PET-OMat-S (machine-learned potential) gives tetragonal ScTiCu4InGa [P4/mmm, #123] an energy of mixing from ScTiCu4In2 and ScTiCu4Ga2 in the P4/mmm structure of 19.58 meV/atom.